Calculated properties

Cr3Nb2Hf3N8 (Pm), (100) biaxial strain, ε = +3% / HSEsol / computed bandgap 0.00 eV
cubic spinel Al2ZnS4 / WC / average electron effective mass 0.42 mₑ
AsSb3 (Cm), (100) biaxial strain, ε = -1% / LDA / volume 27.0 Å^3/atom
Ni6PtFe (P4/mmm) / LDA / magnetization M 0.83 μB per atom
Sn3HfO8 (C222), using the HfTi3O8 cell parameters / GGA-PBEsol / harmonic average of the effective mass of holes over crystal directions 2.062 mₑ
B2 RuSc (Pm-3m), +3% [110] uniaxial strain / PW91 / electronic density of states near the Fermi level (within about 0.2 eV) 0.926 states/eV per atom / Fermi velocity averaged over the Fermi surface 5.111 10⁵ m/s / ΔE vs. the undeformed cell 6.091 meV atom⁻¹ / σ (uniaxial, tension positive) 3.817 GPa
VLi2Se2 (Fmm2), (001) biaxial strain, ε = +1% / GGA-PBEsol / volume 20.4 Å^3/atom
CdO (Fm-3m) / GGA-PBE / density ρ 7.796 g/cm^3 / mean NN distance 2.391 angstrom / cell parameter a 4.783 angstrom / ⟨d⟩ from the Cd site to its 6 NNs 2.391 angstrom [observed: density = 8150 kg/m³ (cubic, 298 K), a = 4.695 Å (298 K)]